{"formula": "Sc at the Σ5 (310)[001] symmetric tilt grain boundary in fcc Cu", "case": "substituting on the most compressed Cu site, one solute atom per 0.81 nm²", "xc": "r²SCAN", "remark": "this method missed its lab check", "ΔE_seg (bulk Cu substitutional reference, negative = exothermic segregation) [eV]": 0.16}
{"formula": "Cr at the Cu(111)/β-Si₃N₄(0001) coincidence interface", "case": "areal solute density 1/0.50 nm⁻², commensurate 9:1 surface cells, θ = 0°, ε(Si₃N₄) = -0.3%, -0.3%", "xc": "RPBE", "remark": "not checked against measurements; an idealized interface, with no sites tried inside the Si3N4", "segregation energy at the preferred site with respect to the substitutional position in bulk Cu (negative = exothermic) [eV]": -0.61}